Simulation summary

formula	symmetry	case	functional	result	lab value
Zr2ZnN	P63/mmc	-	r2SCAN	volume per atom 16.3 Å3/atom	-
(11-20)-oriented Mo2SeS3 surface	P3m1	-	r²SCAN+rVV10	specific surface energy 2.04 J/m2	-
Mg3ZnTe4	I-42m	temperature: 300	r2SCAN	largest eigenvalue of κ_lat (r2SCAN, phonon BTE, T = 300 K) 12.14 W/(m·K); mean κ_lat at 300 K with no phonon–isotope scattering (r2SCAN phonon BTE) 12.52 W/(m·K); 4-phonon to total scattering rate ratio for heat-carrying modes (phonon BTE, r2SCAN, 300 K) 17.3 %; mean free path above which phonons carry half of the heat at 300 K (Boltzmann transport, r²SCAN) 233.2 nm; lattice thermal conductivity along the a axis at 300 K from the Boltzmann transport equation with r2SCAN 12.14 W/(m·K); phonon thermal conductivity along b at 300 K from r²SCAN Boltzmann transport calculations 12.14 W/(m·K)	-
La2Ni2O5	C2/c	-	r²SCAN+U	volume per atom 12.7 Å3/atom	-
K2AuBi	Cmcm	-	r²SCAN+rVV10	formation energy -0.49 eV/atom	-
Ge4Se3S	Pmn21	-	r²SCAN+rVV10	mass per unit volume 5.21 g cm⁻³; formation energy ΔEcp relative to the most competing phases 75 meV per atom; cohesive energy Ec 3.60 eV/atom	-
(211)-oriented LaMg8Al4 surface	I4/mmm	-	r2SCAN	specific surface energy 0.89 J/m2	-
Cu2GaBSe4	I-4	-	r2SCAN	mass per unit volume 5.63 g cm⁻³; formation energy ΔEcp relative to the most competing phases 36 meV per atom; cohesive energy Ec 3.74 eV/atom	-
K2Mo3O10	C2/c	-	r2SCAN	mass per unit volume 3.58 g cm⁻³; formation energy ΔEcp relative to the most competing phases 8 meV per atom; cohesive energy Ec 5.34 eV/atom	density 3.6 g/cm³ (single crystal, experimental density, direct density measurement)
CaMgSn2As4	I-4	-	Boltzmann equation in r²SCAN+rVV10	ratio of coherence conductivity κc to total lattice thermal conductivity κL at 300 K (BTE with the r2SCAN functional) 7.49 %; max-to-min anisotropy ratio of the phonon thermal conductivity at 300 K from r²SCAN BTE calculations 1.31; worst-direction phonon thermal conductivity kph at 300 K (Boltzmann transport, r2SCAN) 1.42 W/(m·K); mean relative phonon linewidth at 300 K (BTE, r2SCAN) 2.83 %; mean phonon thermal conductivity κph at 300 K calculated using r2SCAN with van der Waals corrections 1.71 W/(m·K)	-
(110)-oriented LaHfPd6 surface	Fm-3m	-	r2SCAN	specific surface energy 1.59 J/m2	-
Sc5S7	C2/m	-	r²SCAN+rVV10	width of the energy window where the principal components of Re ε differ in sign 0.44 eV; chroma 11; CIE 1976 lightness (L*) 56; CIELAB a* 0.00; b* value -11; lowest plasma energy Ep over electric-field directions 0.91 eV	-
La2ZnFeO6	C2/m	-	Meep, on r²SCAN with the gap of HSE06	polarization extinction ratio (PER) of the wire grid at 193 nm 15.6 dB; wire-grid polarizer transmittance at 193 nm 43 %	-
Na3AlF6	P21/c	-	r²SCAN+rVV10	formation energy -3.46 eV/atom	formation enthalpy -3283 kJ/mol, or -3.4028 eV/atom (cryolite, 298.15 K)
Zr3Sb	I-4	-	r2SCAN	bulk modulus B 110 GPa	-
Al2Te4O11	Pc	-	HSE06	high-frequency relative permittivity 3.63; lowest optical phonon frequency at Γ 38 cm⁻¹; top of the phonon spectrum at Γ with the LO–TO correction applied 876 cm⁻¹	-
KAlO2	Fd-3m	-	G₀W₀@r²SCAN	calculated spin-orbit-corrected G0W0 minimum direct gap 6.07 eV; smallest vertical gap minus band gap by single-shot GW including spin-orbit effects 0.00 eV	-
zincblende CdTe	-	-	phonons at Γ and the response to a field (r²SCAN+rVV10)	AMSET input static dielectric constant ε0 10.4; effective phonon energy for polar optical scattering 21 meV	-
NaCa2N	R3m	-	r2SCAN	mass per unit volume 1.81 g cm⁻³; formation energy ΔEcp relative to the most competing phases 12 meV per atom; cohesive energy Ec 3.17 eV/atom; DOS(EF) 0.31 per eV per atom	-
L10 PdPt	P4/mmm	-	r²SCAN+rVV10	bulk modulus B 234 GPa	-
MgPtO3	R-3	element: O	harmonic phonons in HSE06 (as a correction to r²SCAN's)	HSE06 rms displacement of O along one axis at 0 K 0.0498 Å; HSE06 rms displacement of O along one axis at 298 K 0.069 Å	-
orthorhombic Y2TiO5	-	-	DD-r²SCANH with spin-orbit coupling	DD-r²SCANH direct–fundamental gap difference Eg,dir − Eg 0.13 eV	-
(010)-oriented Ba2Pt3Ge5 surface	Ibam	-	r2SCAN	vacuum work function 3.49 eV	-
PmCu3	P63/mmc	-	r2SCAN	formation energy -0.12 eV/atom	-